DFT results

crystal & symmetry & system & method & remark & result \\
\hline
CdH$_{2}$O$_{2}$ & P$\bar{3}$m1, #164 & sheet, number of layers: 4 & DFT (LDA) & - & EA 2.7 eV \\
Al$_{6}$AsP$_{2}$Sb$_{3}$ & Cm, #8 & - & PW91 & - & directionally averaged hole effective mass (harmonic mean) 0.218 m_e \\
ordered Ga$_{0.2}$Al$_{0.8}$As$_{0.6}$Sb$_{0.4}$ & R3m, #160 & (11$\bar{2}$0)-oriented surface, 4.2 Å thick film & DFT-PBEsol & - & ⟨d$_{NN}$⟩ 2.470 Å; z$_{max}$ − z$_{min}$ of the slab's atomic positions 2.981 Å; shortest interatomic distance d$_{min}$ 2.393 Å \\
HfPtSe2Te2 & - & sheet & DFT-PBEsol & - & lattice parameter a 3.772 Å; lattice parameter b 6.232 Å; z$_{max}$ − z$_{min}$ of the atomic positions 3.642 Å \\
ordered In$_{0.5}$Al$_{0.5}$N & P3m1, #156 & neutral In vacancy (site 3 of 3), 36 atoms/cell & DFT-PBEsol & doubtful: the moment doesn't fit the electron count, so bands are partly filled on this k-mesh & theoretical energy separation between the highest filled and lowest empty states 0.000 eV \\
RuCoAl & Cmcm & - & PET-OMat-S (machine-learned potential) & - & lowest zone-centre optic mode frequency (negative when imaginary) 25.37 cm-1 \\
TaWN2 & P3m1 & (11-20) surface, 9.1 Å film & DFT-PBEsol & - & ⟨d$_{NN}$⟩ 2.000 Å; z$_{max}$ − z$_{min}$ of the slab's atomic positions 8.038 Å; shortest interatomic distance d$_{min}$ 1.899 Å \\
ordered Cd$_{0.5}$Zn$_{0.5}$Sn$_{0.75}$Ge$_{0.25}$O$_{3}$ & R3, #146 & - & MACE-MPA-0 (machine-learned potential) & - & modulus of rigidity (Hill average) 24.48 GPa; Hill-averaged Young's modulus 68.55 GPa; C$_{11}$ 238.4 GPa; C$_{12}$ 117.5 GPa; C$_{13}$ 56.57 GPa; C$_{33}$ 147.0 GPa \\
ordered Sr$_{0.5}$Ca$_{0.5}$H$_{2}$ & Pmc2$_{1}$, #26 & (010)-oriented surface, 13.9 Å thick film & DFT (LDA) & doubtful: it includes the strain energy of another functional's geometry & surface energy per unit area 0.8 J m-2 \\
LiInO & P4/mmm, #123 & - & MACE-MPA-0 (machine-learned potential) & - & formation energy -1.2 eV per atom \\
ordered Sn$_{1.5}$Ge$_{0.5}$NBr & - & sheet & DFT-PBE & doubtful & EA 4.7 eV \\
GaInAlAs$_{3}$ & Cc, #9 & - & DFT-PBEsol & - & directionally averaged hole effective mass (harmonic mean) 0.101 m_e; formation energy referenced to the Imm2 phases of In$_{2}$GaAs$_{3}$ and Al$_{2}$GaAs$_{3}$ 1.399 meV atom⁻¹ \\
SiC & Imm2 & neutral C vacancy, under +2.25% of biaxial strain in the (110) plane, 32-atom cell, Si-rich & DFT-PBE & - & defect formation enthalpy ΔH$_{f}$ 3.7 eV \\
HfTiO4 & C2/m & (100) surface, 5.0 Å film & DFT-PBEsol & - & surface energy per unit area 1.3 J m-2 \\
Ti$_{2}$CN & P4/mmm, #123 & - & MACE-MPA-0 (machine-learned potential) & - & volume 10 Å3/atom \\
TaHfSi & Fmmm, #69 & (110)-oriented surface, 6.7 Å thick film & WC & - & electronic density of states near the Fermi level (within about 0.2 eV) 0.961 states/eV per atom \\
platinum (Pt) & - & (001)-oriented surface, 6.0 Å thick film & WC & - & electronic density of states near the Fermi level (within about 0.2 eV) 1.911 states/eV per atom \\
TaW$_{2}$ & P$\bar{3}$m1, #164 & (10$\bar{1}$0)-oriented surface, 7.9 Å thick film & DFT-PBEsol & - & workfunction 4.4 eV \\
vanadium(IV) oxide (VO$_{2}$) & - & (100) film, with a thickness of about 11 Å & DFT-PBE & - & electronic density of states near the Fermi level (within about 0.2 eV) 0.442 states/eV per atom; spin polarisation in the vicinity of the Fermi level 92.53 %; highest spin moment of any atom 1.279 μ_B \\
ordered CuSe$_{0.5}$Te$_{0.5}$ & Pmm2, #25 & - & r2SCAN+D3(BJ) & - & lattice parameter a 3.167 Å; lattice parameter b 3.925 Å; unit-cell parameter c 6.544 Å \\
InGa5P2As4 & P3m1 & neutral Ga vacancy (site 2 of 5), 36-atom cell, from the pure elements & DFT-PBE & doubtful: it includes the strain energy of another functional's geometry & defect formation enthalpy ΔH$_{f}$ 2.8 eV \\
SiC$_{2}$N$_{4}$ & Pn$\bar{3}$m, #224 & - & DFT-r2SCAN & - & volume 21 Å3/atom \\
MgLi$_{4}$ & C2/m, #12 & (100)-oriented surface, 13.7 Å thick film & WC & - & electronic density of states near the Fermi level (within about 0.2 eV) 0.538 states/eV per atom \\
chalcopyrite zinc tin diarsenide & - & S-for-As substitution, S doping level: 25% & DFT-PBE & - & theoretical energy separation between the highest filled and lowest empty states 0.000 eV \\